Calculated properties

r2SCAN+rVV10 with HSE06 band edges predicts that monolayer SnSe on a Td-WTe2 electrode (remark: this method failed a lab check: a barrier's change between two contacts, against spectra) has an n-type SBH of 1.36 eV and a p-type SBH of 0.187 eV.